When the carbon–boron complex (C$_{O}$–B$_{Si}$) in α-quartz SiO$_2$ (charge -1, spin 1, about C1 symmetry, nucleus: O with 2 Si at 1.60 to 1.63 Å, 2.78 Å from the atom with the most spin) is calculated with r2SCAN on HSE06 geometries, the ¹⁷O C$_Q$ is -5.03 MHz and the atomic spin population (Voronoi partitioning) is 0.034 electrons.

We ran DFT (r2SCAN) on missing O atom with 2 H atoms added, near the boundary of amorphous SiO$_2$ on amorphous InGaZnO$_4$ (0.7 Å deep in a-InGaZnO$_4$, measured from interface 2) (remark: one site in one model; shallow levels aren't counted; the passivant doesn't stay bonded at the defect; includes a wider rearrangement of the stack; its depth differs with its charge) and found that its lowest-formation-energy charge state across the whole amorphous InGaZnO$_4$ band gap is 4 e.

When the osmium–gold neutral-atom pair in isolation (lowest-lying state found, measured from the free-atom dissociation limit) is calculated with scalar-relativistic LDA (remark: not checked against measurements; lacks spin-orbit coupling, which matters here), the interaction energy at a separation of 2 Å is -0.638 eV, the interaction energy at a separation of 2.2 Å is -2.475 eV and the interaction energy at a separation of 2.4 Å is -2.919 eV.

We ran LAK on r2SCAN geometries on an O atom (bonded to 2 Ga and 1 Zn at 1.81 to 1.97 Å) in amorphous InGaZnO4 (cooled at 270 K/ps) (defect-free, quenched sample 6) (remark: such values missed their lab check; a learned potential made the glass) and found that its C_Q(¹⁷O) is 4.97 MHz.

When the loss of NO from W(CO)$_2$(NO) to give W(CO)$_2$ in the gas phase is calculated with ωB97M-V//ωB97X-D3(BJ) (remark: not checked against measurements; unsure, as CCSD(T) disagrees), the BDE at 0 K is 2.95 eV.

We ran r2SCAN on HSE06 geometries on nickel in an interstitial position (Ni$_{i}$) in 4H-SiC (4H polytype, charge +1, spin 1/2, about Cs symmetry, nucleus: Si with 4 C at 1.85 to 1.89 Å, 3.74 Å from the atom with the most spin) and found that its atomic spin population (Voronoi partitioning) is 0.003 electrons.

When an iron-on-silicon substitution (Fe$_{Si}$) in sinoite (Si$_2$N$_2$O) (charge -2, spin 2, about C1 symmetry, nucleus: N with 2 Si at 1.64 Å and 1 Fe at 1.98 Å, 1.98 Å from the atom with the most spin) is calculated with r2SCAN on HSE06 geometries (remark: in a test radical the isotropic part was over 25% off the all-electron value), the ¹⁴N isotropic hyperfine coupling constant is 3.21 MHz and the nitrogen-14 anisotropic hyperfine parameter (A∥ − a)/2 is 0.62 MHz.

When an isolated pair of neutral Rh and Cd atoms (lowest electronic state found, classical scattering by the repulsive part of the potential, by centre-of-mass energy) is calculated with scalar-relativistic CCSD(T) (remark: not checked against measurements), the momentum-transfer cross section at 100 eV is 5.18 Å² and the momentum-transfer cross section at 300 eV is 3.31 Å².

We ran transition-state theory on r2SCAN+rVV10 on one Ne atom in amorphous Si$_{28}$B$_6$P$_4$O$_{75}$ (BPSG, 3 B : 2 P : 14 Si) (remark: not checked against measurements; the glass is a bond-switching model; uncertain by an order of magnitude or more; a real film may be far more permeable; in some cells the top is approximate, as no saddle converged) and found that its common logarithm of the infinite-dilution permeability in mol m⁻¹ s⁻¹ Pa⁻¹ at T = 25 °C (median of 5 supercells) is -17.4, its common logarithm of the infinite-dilution permeability in mol m⁻¹ s⁻¹ Pa⁻¹ at T = 200 °C (median of 5 supercells) is -15.9, its common logarithm of the infinite-dilution permeability in mol m⁻¹ s⁻¹ Pa⁻¹ at T = 400 °C (median of 5 supercells) is -15.2 and its common logarithm of the infinite-dilution permeability in mol m⁻¹ s⁻¹ Pa⁻¹ at T = 900 °C (median of 5 supercells) is -14.4.

We ran binary-encounter-Bethe (BEB) theory on Hartree-Fock orbitals with an ωB97M-V threshold on gaseous SnCl3(OiPr) (name: trichloro(isopropoxo)tin) (remark: not checked against measurements) and found that its total EI cross section (12 eV) is 0.143 Å², its total EI cross section (15 eV) is 1.54 Å², its total EI cross section (20 eV) is 6.30 Å², its total EI cross section (30 eV) is 13.3 Å², its total EI cross section (50 eV) is 19.3 Å² and its total EI cross section (70 eV) is 20.6 Å².

We ran harmonic transition-state theory on optB88-vdW//rev-vdW-DF2 on Al(CH$_3$)$_2$F* dissociation to Al(CH$_3$)F* + CH$_3$* on RuAl(100)-Al (remark: the same calculation in rev-vdW-DF2 missed its lab check on barriers; the saddle has no imaginary mode on a rigid slab) and found that its log10 k$_{fwd}$ (s⁻¹) at 200 °C is 5.5, its log10 k$_{fwd}$ (s⁻¹) at 300 °C is 6.7, its log10 k$_{fwd}$ (s⁻¹) at 400 °C is 7.6, its log10 of the backward rate constant in site⁻¹ s⁻¹ at 300 °C and unit coverages is 9.0 and its log10 of the probability of reaction per surface impingement from the gas at 300 °C is 0.0.

We ran scalar-relativistic r2SCAN on the gallium–technetium neutral-atom pair in isolation (spin-polarized (unrestricted), lowest state found) and found that its expectation value of S² at a separation of 0.7 Å is 0.00, its expectation value of S² at a separation of 0.8 Å is 0.00, its expectation value of S² at a separation of 0.9 Å is 0.00, its expectation value of S² at a separation of 1 Å is 0.00, its expectation value of S² at a separation of 1.1 Å is 0.00 and its expectation value of S² at a separation of 1.2 Å is 0.00.